First-principles data

Q: What does r2SCAN meta-GGA give for stannite Cu$_{2}$CdSiTe$_{4}$ (space group I$\bar{4}$2m, No. 121)?
A: The K$_{0}$ is 54 GPa.

Task: estimate the r2SCAN meta-GGA result for the (100) surface of ThRuSi3 (space group I4mm).
Answer: E$_{surf}$ 1.52 J/m²

Q: What does vdW-DF-cx give for NbTe$_{3}$ (space group P2$_{1}$/m, No. 11)?
A: The volume is 26.4 Å3/atom.

Task: estimate the HSE06 hybrid DFT result for Ag$_{2}$CuSbS$_{4}$ (space group I$\bar{4}$2m, No. 121).
Answer: magnetization M 0.00 μB per atom

Q: What does scattering in proportion to the density of states in r2SCAN with spin-orbit coupling give for BaZrTe$_{3}$ (space group Pnma, No. 62) (temperature: 300)?
A: The thermopower of the undoped material at 300 K with DOS-proportional scattering is -32 μV K⁻¹.

Task: estimate the RPBE result for the (010) surface of AgRhTe4 (space group P21/c) (remark: on (010), next to Te).
Answer: DFT-RPBE O$_{2}$ dissociation barrier starting from the gas-phase molecule 0.78 eV

Task: estimate the r2SCAN meta-GGA result for rutile hafnium oxide (space group P4$_{2}$/mnm, No. 136).
Answer: K$_{0}$ 227 GPa
Experimentally, HfO2 (PbCl2 type, Pnma) has a bulk modulus of 340 GPa.

Task: estimate the r2SCAN meta-GGA result for the (10-12) surface of Ta3NbC4 (space group P-6m2).
Answer: E$_{surf}$ 2.59 J/m²

Task: estimate the r2SCAN meta-GGA result for the TlPb$_{4}$Se$_{5}$ (001) surface (space group I4/mmm, No. 139) (remark: on the TlSe side of (001), C nearest to Tl, O to Se).
Answer: dissociative chemisorption energy of CO$_{2}$ with fragments on neighbouring sites at the r²SCAN level 3.15 eV

Q: What does r2SCAN meta-GGA give for Bi$_{2}$NiO$_{6}$ (space group P4$_{2}$/mnm, No. 136)?
A: The G-modulus is 67 GPa and the Young's modulus (Y) is 176 GPa.

Q: What does the study of doping limits (r2SCAN, against HSE06's band edges) give for ordered ZnTe$_{0.5}$Se$_{0.5}$ (space group I$\bar{4}$2d, No. 122)?
A: The depth of the n-type pinning level below the bottom of the conduction band is 0.10 eV and the p-type pinning energy relative to the VBM is -0.44 eV.

Task: estimate the r2SCAN meta-GGA result for Ti$_{3}$Ta$_{2}$B$_{6}$ (space group Cmmm, No. 65).
Answer: magnetization M 0.00 μB per atom

Q: What does r2SCAN with the RPA's correction give for a V$_{\mathrm{N}}^{0}$ center in epsilon-Hf$_{3}$N$_{2}$?
A: The RPA-corrected nitrogen vacancy formation energy is 3.87 eV.

Q: What does HSE06 hybrid DFT give for K$_{2}$P (space group R$\bar{3}$m, No. 166)?
A: The theoretical bandgap is 0.70 eV.

Q: What does r2SCAN, for its lowest face give for Ba$_{3}$Sc$_{2}$O$_{5}$Se (space group P4/mmm, No. 123)?
A: The surface energy is 0.60 J/m² and the ionisation energy (IE) for this crystal face is 5.57 eV.

Q: What does r2SCAN meta-GGA give for MnBe$_{3}$ (space group P4/mmm, No. 123)?
A: The largest atomic magnetic moment is 1.70 μB, the saturation magnetisation μ_0M_s is 0.00 T, the magnitude of the spin polarisation of the Fermi-level density of states is 0.00 % and the energy change from FM to the most stable non-FM ordering is -15 meV per magnetic atom.

Task: estimate the r2SCAN meta-GGA result for Fe$_{2}$CoSn$_{3}$ (space group Cmmm, No. 65).
Answer: E$_{f}$ 0.09 eV/atom

Q: What does r2SCAN meta-GGA give for the pyrochlore Mn$_{2}$Sc$_{2}$O$_{7}$ (110) surface?
A: The valence band maximum below the vacuum level is 6.18 eV.

Q: What does DFT (PBEsol) give for AlTi$_{7}$N$_{8}$ (space group Fm$\bar{3}$m, No. 225)?
A: The K$_{0}$ is 296 GPa.

Task: estimate the r2SCANh result for delafossite silver gallium oxide (space group R$\bar{3}$m, No. 166).
Answer: theoretical bandgap 1.89 eV
In the lab, it shows a band gap of 2.4 eV (α).

Q: What does r2SCAN meta-GGA give for Cs$_{16}$TeF$_{15}$ (space group Fm$\bar{3}$m, No. 225)?
A: The E$_{f}$ is -2.60 eV/atom.

Task: estimate the HSE06 hybrid DFT result for hexagonal Ga2S3 (space group P61).
Answer: theoretical direct band gap 2.93 eV
In the lab, Ga2S3 (Cc) shows a band gap of 2.8 eV.

Q: What does r2SCAN meta-GGA give for the CaSc$_{5}$Pd$_{6}$ (021) surface (space group Cmmm, No. 65)?
A: The E$_{surf}$ is 1.25 J/m².

Q: What does r2SCAN meta-GGA give for the (10-17) surface of BaCu4P2 (space group R-3m)?
A: The E$_{surf}$ is 0.84 J/m².